We ran ωB97X-D3(BJ) on the entrance-channel complex of the gas-phase InCl₃ + Ga(CH₃)₃ → In(CH₃)Cl₂ + Ga(CH₃)₂Cl exchange reaction (calculated as a singlet) and found that its scissile In–Cl bond distance is 2.31 Å, its bond order (Mayer) of the In–Cl bond broken on going from reactants to products is 1.00, its scissile Ga–C bond distance is 2.02 Å, its bond order (Mayer) of the Ga–C bond broken on going from reactants to products is 0.87, its In-C bond distance (bond that forms during the reaction) is 2.54 Å and its In–C Mayer BO (bond made in the reaction) is 0.39.

When the gas-phase adduct of InCl₃ with Si₂Cl₆ preceding the silylation step that forms In(SiCl₃)Cl₂ and SiCl₄ (calculated as a singlet) is calculated with ωB97X-D3(BJ), the scissile In–Cl bond distance is 2.31 Å, the bond order (Mayer) of the In–Cl bond broken on going from reactants to products is 0.95, the Si···Si separation for the bond broken by the reaction is 2.34 Å, the Mayer bond index of the scissile Si–Si bond is 0.89, the In-Si bond distance (bond that forms during the reaction) is 3.83 Å and the In–Si Mayer BO (bond made in the reaction) is 0.00.